According to rev-vdW-DF2, SnBi2Te4 [R-3m] has a density of 7.285 g/cm³, a mean distance to the nearest neighbour of 3.124 Å, a lattice constant a of 4.444 Å, a lattice constant c of 41.85 Å and a mean distance from the Bi site to its 6 nearest neighbours of 3.185 Å. In the lab, it shows a density of 7.49 g/cm³ (trigonal, calculated from lattice parameters) and a = 4.404 Å (trigonal).